Q: What does B3LYP-D4/C-PCM with no outer waters give for the uncharged aqueous species [Hf(C6H4O2)(OH)2(H2O)2] (distorted octahedral, singlet, ligand bound by 2 phenolic O; ligand, in any protonation state: catecholate)?
A: The O-H bond length of the most positive H is 0.971 Å, the zero-point energy is 415.5 kJ/mol and the coordination number of Hf is 6.